DFT results

With r2SCAN+U, we obtain for NiTeO4 (space group I41md) a density of 6.33 g/cm³ and an energy above competing phases of 35 meV/atom.
Calculations on MgSn(BO3)2 (space group R-3) with r2SCANh yield a net moment of 0.00 μB/atom.